Calculated properties

Rb4Ag2H3I4F5 in P1; r2SCAN+rVV10; density ρ 4.26 g cm⁻³; energy relative to the most stable decomposition products 22 meV per atom; E_coh per atom 3.21 eV per atom